DFT results

[r²SCAN] HgAl₂Te₄ (I4̄): theoretical energy gap = 1.54 eV
[r²SCAN] LuBi(BO₃)₂ (C2/m): theoretical energy gap = 3.98 eV
[r2SCAN+rVV10] RuC3O3Cl2 (C2/m): theoretical energy gap = 2.97 eV
[HSE06] BaCuSeI (Cc): theoretical energy gap = 2.64 eV
[HSE06] Rb₂PbF₆ (P3̄m1): theoretical energy gap = 5.66 eV
[r²SCAN] Sr₂(BH₄)₃Br (Cmcm): theoretical energy gap = 5.74 eV
[r²SCAN] Pd₃H₄ (P4̄3m): theoretical energy gap = 0.00 eV
[HSE06] NdBiOSe₂ (P4/nmm) (remark: 4f levels left out): theoretical energy gap = 1.00 eV
[r2SCANh] Cs₂GeIF₅ (R32): theoretical energy gap = 4.20 eV
[r²SCAN] Mn₃CrSe₄ (Pmn2₁): theoretical energy gap = 0.28 eV
[r2SCAN+rVV10] La₂BrCl₂ (C2/m): theoretical energy gap = 0.33 eV
[HSE06] CaBi2Te4 (Pnma): theoretical energy gap = 1.35 eV
[r2SCAN+U] La₂NiVO₆ (P1̄): theoretical energy gap = 1.31 eV
[HSE06] Na₂TeI₆ (R3̄): theoretical energy gap = 2.57 eV
[r²SCAN] TaRhPt (Imm2): theoretical energy gap = 0.00 eV
[HSE06] NaHoO₂ (R3m) (remark: 4f levels left out): theoretical energy gap = 5.55 eV
[HSE06] CsIn₅S₈ (C2/m): theoretical energy gap = 2.31 eV
[HSE06] SbSeI (Pnma): theoretical energy gap = 1.36 eV; vs experimental value: optical gap = 1.66 eV (single crystal, 300 K, optical transmission)
[r²SCAN] CdVBr₄ (P2/m): theoretical energy gap = 1.94 eV
[HSEsol] K₂Na₂BeP₂ (R3̄m): theoretical energy gap = 1.59 eV
[HSE06] BaHfSe₃ (Pnma): theoretical energy gap = 1.07 eV
[PBE] Mn₂Co₄BeSi (P4/mmm): theoretical energy gap = 0.00 eV
[HSE06] KEr₂CuSe₄ (Cmcm) (remark: 4f levels left out): theoretical energy gap = 1.76 eV
[HSE06] ordered Rb₁.₂₅K₀.₇₅O (Pm): theoretical energy gap = 3.46 eV
[HSE06] Cs₂K₂Au₂O (I4/mmm): theoretical energy gap = 1.78 eV
[PBE] SrBe₂N₂ (I4/mcm): theoretical energy gap = 1.88 eV
[HSE06] Lu2ThWO8 (I-4): theoretical energy gap = 4.39 eV
[r²SCAN] Ag2TeI6 (P-31m): theoretical energy gap = 0.70 eV
[r²SCAN] pyrite-type PtP2 (Pa-3): theoretical energy gap = 1.32 eV
[DD-RSH-CAM with spin-orbit coupling] Na₂SrSe₂ (P3̄m1): theoretical energy gap = 4.24 eV
[PBE] Zr₅Pt₃Sn (P6₃/mcm): theoretical energy gap = 0.00 eV
[DD-r2SCANH with spin-orbit coupling] vacancy-ordered double perovskite Cs₂HfBr₆ (Fm3̄m): theoretical energy gap = 5.80 eV